Calculated properties

Compound; Space group; Theory; DOS at EF with SOC [per eV per atom]
Sc3P2Te; P-3m1, trigonal; DFT (r2SCAN); 0.25